Calculated properties

tetragonal HfAuGeSi (P4/nmm), on the lattice of HfCuGeSi / LDA / calculated band-gap energy: 0.00 eV